DyPo in Fm-3m, No. 225 was studied in r2SCAN+rVV10, where its shear modulus equals 16.1 GPa, its Young's modulus equals 44.6 GPa, its Poisson ratio equals 0.38, its density equals 10 g/cm³, its hydrostatic bulk modulus equals 62.9 GPa and its universal anisotropy index equals 66. PtGeTe in P2<sub>1</sub>3, No. 198 was studied in r2SCAN shifted to the HSE06 gap, where its direct absorption at 589 nm equals 56 per μm and its efficiency of an ideal solar cell 0.5 μm thick by direct absorption equals 11.3 %.